First-principles data

## SrNb2O6 (space group C2/m)
r2SCAN results
strontium phonon band centre: 130 cm^-1
niobium phonon band centre: 261 cm^-1
oxygen phonon band centre: 432 cm^-1

## BBaO4Sb (space group #62)
r2SCAN results
barium phonon band centre: 97 cm^-1
antimony phonon band centre: 157 cm^-1
boron phonon band centre: 895 cm^-1
oxygen phonon band centre: 444 cm^-1

## alpha-N2SZr2
r2SCAN results
zirconium phonon band centre: 210 cm^-1
nitrogen phonon band centre: 535 cm^-1
sulfur phonon band centre: 231 cm^-1

## B2Ir2Pr (space group #70)
r2SCAN results
praseodymium phonon band centre: 102 cm^-1
iridium phonon band centre: 145 cm^-1
boron phonon band centre: 512 cm^-1

## CuHg2InS4 (space group Pmn21)
r2SCAN results
mean vibrational frequency: 167 cm^-1
equivalent Debye temperature for the first phonon frequency moment: 320 K
widest phononic band gap: 70 cm^-1
vibrational energy at 0 K: 31.0 meV per atom
constant-volume specific heat (Cv, 298 K): 0.262 J/g·K

## YAg3Te3 (space group R-3)
r²SCAN+rVV10 results
silver phonon band centre: 73 cm^-1
yttrium phonon band centre: 115 cm^-1
tellurium phonon band centre: 105 cm^-1

## Nd2As4O9 (space group P-1)
r2SCAN results
neodymium phonon band centre: 137 cm^-1
arsenic phonon band centre: 234 cm^-1
oxygen phonon band centre: 420 cm^-1

## YPd2Ge2 (space group I4/mmm)
r2SCAN results
yttrium phonon band centre: 111 cm^-1
palladium phonon band centre: 118 cm^-1
germanium phonon band centre: 175 cm^-1

## CaO3Pt (space group #63)
r2SCAN results
calcium phonon band centre: 231 cm^-1
platinum phonon band centre: 197 cm^-1
oxygen phonon band centre: 475 cm^-1

## orthorhombic SiP2 (space group Pbam)
r²SCAN+rVV10 results
silicon phonon band centre: 356 cm^-1
phosphorus phonon band centre: 294 cm^-1

## As2BaMnO8 (space group #12)
r²SCAN+U results
barium phonon band centre: 86 cm^-1
manganese phonon band centre: 348 cm^-1
arsenic phonon band centre: 325 cm^-1
oxygen phonon band centre: 466 cm^-1

## C3Ca2Na2O9 (space group #38)
r2SCAN results
sodium phonon band centre: 197 cm^-1
calcium phonon band centre: 212 cm^-1
carbon phonon band centre: 1013 cm^-1
oxygen phonon band centre: 497 cm^-1